Calculated properties

Calculations on NiCoPd2 (P-6m2) with LDA yield a magnetic moment per atom of 0.8 Bohr magnetons per atom.
With HSE06@PBE, we obtain for WMo3S5Se3 (P3m1) (+1.6% biaxial strain in the (0001) plane) a calculated band gap of 1.0 eV.
With PBE+D3(BJ), we obtain for ZrReS2Te2 (P-6m2) a calculated band gap of 0.0 eV.
With r2SCAN+D3(BJ), we obtain for HfTaS3Te (P3m1) (at 0.5 GPa) a near-Fermi-level density of states (DOS, window half-width ≈ 0.2 eV) of 0.491 states/eV per atom.
With PBE, we obtain for a two-dimensional crystal of MoSTe (remark: doubtful) an ionization energy of 4.4 eV.
Calculations on CrGa4 (C2/m) with PBEsol yield a near-Fermi-level density of states (DOS, window half-width ≈ 0.4 eV) of 0.500 states/eV per atom and a highest spin moment of any atom of 2.552 Bohr magnetons.
Calculations on zirconium(IV) silicate (F-43m) with GW (G0W0 from PBE) yield a calculated minimum direct energy gap of 6.861 eV.
Calculations on Cd4S3Se (P3m1) (-1% biaxial strain in the (0001) plane) with PBE yield a cell length a of 4.203 Å, a c lattice constant of 13.96 Å, a volumetric mass density of 4.858 g/cm³, a ⟨dNN⟩ of 2.577 Å, a minimum first-shell coordination distance d_min of Se of 2.638 Å and a longest Se–X distance (X = first-shell neighbor) of 2.681 Å.
Calculations on MoTaS2Se2 (P-6m2) with r2SCAN yield a near-Fermi-level density of states (DOS, window half-width ≈ 0.2 eV) of 0.417 states/eV per atom.
With PBEsol, we obtain for ZB indium monophosphide (+2% uniaxial strain along [111], other dimensions held) an electron effective mass of 0.04 m_e. Measurements on unstrained InP (zincblende, F-43m) find an electron mass of 0.077 m_e (300 K).
Calculations on B3PAsSb (P3m1) with LDA yield a calculated band gap of 0.4 eV.
With PBE+D3(BJ), we obtain for ZrSSe (R3m) a volumetric mass density of 4.884 g/cm³, a ⟨dNN⟩ of 2.613 Å, a cell length a of 3.595 Å and a mean distance between the zirconium site and the 6 closest atoms of 2.640 Å.
Calculations on SnMg4GeSi2N8 (P1) with HSE06@PBE yield a calculated minimum direct energy gap of 4.197 eV.
Calculations on KScHf2O6 (Amm2) with RPBE yield a reciprocal of the direction-averaged inverse hole effective mass of 1.843 m_e.
Calculations on beta-Ge3N4 (P63/m) with PBE yield an electron effective mass of 0.23 m_e.
With PBE+U, we obtain for V4CuO11 (Cm) a cell volume per atom of 12 Å³ per atom.